Compound; Symmetry; System; Theory; Remark; Result
Ru(0001), with a quarter layer of O in hcp hollows (2×2); -; "C atom (bonded to H and 2 C, and to Ru of the surface; one of 4 alike) of intact adsorbed benzaldehyde, coverage 0.99 per nm²"; RPBE ΔSCF on r2SCAN+rVV10 geometries; "not checked against measurements; a bond of the surface opens"; core-level C 1s binding-energy shift (relative to C bonded to H and 2 C in gaseous benzaldehyde, 1.38 and 1.40 Å from its heavy neighbours, after adding the adsorbate-free surface's work function) -1.55 eV
amorphous InGaZnO4 (cooled at 270 K/ps); -; "Zn atom (neighbours O at 1.95, 2.07, 2.09 and 2.11 Å; nearest metal Zn at 2.75 Å; 2.35 Å from the defect) at an O vacancy (charge +1; the missing O was bonded to 2 In, 1 Ga and 1 Zn; nearest metals In at 1.9 Å, Zn at 2.3 Å, In at 2.8 Å, Ga at 3.3 Å and Ga at 3.4 Å)"; HSE06 on r2SCAN geometries; "a learned potential made the glass; it may ionize in a larger cell; this form is never the stable one in HSE06"; "s-projected atomic spin population (PAW sphere) 0.010 electrons; p spin population ρ_p inside the atom's PAW sphere 0.009 electrons; d spin density integrated over the atom's PAW sphere 0.005 electrons"
am-HfO2 with 6.7 F per nm² of surface; -; ligand transfer F* + SiHCl(CH3)2 → H* + SiFCl(CH3)2, which hands H to a top Hf atom (originally bonded to 5 F and 1 O), 1.19 nm² surface cell; ωB97M-V//r2SCAN+rVV10; "not checked against measurements; one patch of a glass that a learned potential made; the surface is metastable, as it has a lower form"; "ΔE_ads before reaction (negative if bound) -1.08 eV; energy of reaction between the separated reactants and the separated products 0.67 eV; ΔE_rxn (separated reactants → adsorbed products, before desorption) 0.19 eV; energy change on desorption of the gaseous product 0.48 eV"
α-cristobalite SiO2(101) with 4.9 Si-CH3 per nm²; -; recoil ejection of H from the surface, outward normal impulse on an outermost hydrogen atom bound to 1 surface carbon atom, recoil energy 5.198 eV, one trajectory in a 1.63 nm² simulation cell at 0 K; r2SCAN molecular dynamics; -; "ΔE_pot(t = 1.79 fs) 1.41 eV; ΔE_pot(t = 4.1 fs) 3.32 eV; ΔE_pot(t = 7.65 fs) 4.35 eV; ΔE_pot(t = 16.76 fs) 4.68 eV; ΔE_pot(t = 32.46 fs) 4.74 eV"
reaction [MoO2(C2H4NO2)(OH)(H2O)] + C2H5NO2 ⇌ [MoO2(C2H4NO2)(C2H5NO2)(OH)] + H2O in aqueous solution; -; ligand, in any protonation state: glycinate; r2SCAN-D4/SMD//B3LYP-D4 with no outer waters; not checked against measurements, and ωB97M-V/SMD's mean absolute error on binding constants is 8.1 log units; decadic logarithm of K_eq at 25 °C 4.6
the gas-phase reaction Hf(OH)2 → Hf(OH) + OH; -; -; a collision-limit estimate on ωB97M(2)//PBE0-D3(BJ); "not checked against measurements; spin-orbit coupling is treated only roughly"; "log10 of the upper-bound first-order rate constant (s⁻¹) in the high-pressure limit at 200 °C -44.6; log10 of the upper-bound first-order rate constant (s⁻¹) in the high-pressure limit at 300 °C -33.8; log10 of the upper-bound first-order rate constant (s⁻¹) in the high-pressure limit at 400 °C -26.2"
bare Mo(110) slab; -; "reaction [C2H5S]* + MoCl5 → Cl* + [C2H5S]MoCl4 at a full inhibitor layer of ethanethiol (bound by EtSH → C2H5S* + ½ H2; 5.9 per nm²), 10 Pa gas pressure, 1.54 nm² cell"; transition-state theory on r2SCAN+rVV10; "not checked against measurements; each molecule is taken to wait as the bound ion; from a constrained structure, not a true saddle; the products lie above the transition state; the top may be a constrained point on the way into the layer; with estimated vibrations"; log10 γ (γ = reaction probability per collision) at 400 °C 0.0
amorphous In-Ga-Zn-O (In:Ga:Zn = 2:1:2); -; "O atom (bonded to 2 Ga and 1 Zn; 3.78 Å from the defect) at interstitial H (charge -1; as H on metal; nearest metals Zn at 1.6 Å, In at 2.1 Å, Zn at 2.5 Å, Ga at 2.5 Å and Zn at 3.2 Å)"; LAK on r2SCAN geometries; "such values missed their lab check; a learned potential made the glass; usually not the lowest form at this charge; includes a lasting rearrangement of the glass"; C_Q (e²qQ/h) of ¹⁷O 4.37 MHz
the product complex of the gas-phase ligand exchange NbI5 + Al(CH3)3 → Nb(CH3)I4 + Al(CH3)2I; -; singlet; PW6B95-D3(BJ)//ωB97X-D3(BJ); not checked against measurements; enthalpy minus the summed enthalpies of the isolated reactants, all at 298 K -106.4 kJ/mol
bixbyite In2O3; Ia-3; vacancy of In next to interstitial H, charge -1, spin 1/2, on the In site with 6 O at a mean 2.19 Å, about C1 symmetry, nucleus: In with 6 O at 2.06 to 2.29 Å, 2.29 Å from the atom with the most spin; hybrid DFT (HSE06); this charge is never the stable one; "N↑ − N↓ in the atom's Voronoi cell -0.005 electrons; s-projected spin magnetization within the atom's PAW sphere -0.002 electrons; p contribution to the site's PAW-sphere spin magnetisation -0.005 electrons; d-projected spin magnetization within the atom's PAW sphere -0.001 electrons"
polar orthorhombic (Pca21) ZrO2 with Y on 6.25% of the cation sites and compensating vacancies on 1.56% of the O sites; -; film orientation (111), biaxial strain +2%, one Zr30Y2O63 SQS, switching path: uniform, polar ↔ spacer layer swap; r2SCAN+rVV10; -; "average anion displacement relative to the cations 0.456 angstrom; path-averaged effective charge of an anion -1.96 e"
free-standing wz-GaN(0001) (bulk space group P6_3mc, thickness of 4 cation layers); -; bare, faces named by its polarization as cut; r2SCAN+rVV10; "not checked against measurements; the film left that phase as it relaxed, and what it became depends on the search"; "avg. N bond length (N CN = 3, negative polar face) 1.84 angstrom; Bader charge averaged over N atoms bound to 3 cations on the face with negative polarization charge -1.63 e"
Si at the Σ3 (111)[1-10] symmetric tilt grain boundary (coherent twin) in fcc Rh; -; substituting for Rh, 1.33 solute atoms per nm²; DFT (r2SCAN); -; "minimum Si–Rh separation 2.65 angstrom; Bader charge of the Si solute 0.68 e; additional expansion perpendicular to the boundary plane vs. the clean boundary -0.01 angstrom"
Ti3SiC2; P63/mmc; W migration by the vacancy mechanism, on Si's site, paired with a vacancy of Si; DFT (r2SCAN); this method missed its lab check; extrinsic diffusion activation energy (fixed vacancy concentration) 1.27 eV
h-BN; P63/mmc; In on B's site; hybrid DFT (HSE06); -; "d_NN(In–N) at q = +1 2.00 angstrom; In off-site displacement, q = +1 1.25 angstrom; d_NN(In–N) at q = 0 1.97 angstrom; In off-site displacement, q = 0 1.23 angstrom; d_NN(In–N) at q = -2 2.09 angstrom; In off-site displacement, q = -2 1.03 angstrom"
amorphous In-Ga oxide (In:Ga = 2:1); -; "O atom (bonded to 3 In and 1 Ga; 3.37 Å from the defect) at an O vacancy (charge 0; the missing O was bonded to 3 In and 1 Ga; nearest metals In at 1.7 Å, In at 2.0 Å, Ga at 2.2 Å, In at 2.7 Å and Ga at 3.3 Å)"; LAK on r2SCAN geometries; "such values missed their lab check; a learned potential made the glass; includes a lasting rearrangement of the glass"; C_Q (e²qQ/h) of ¹⁷O 2.06 MHz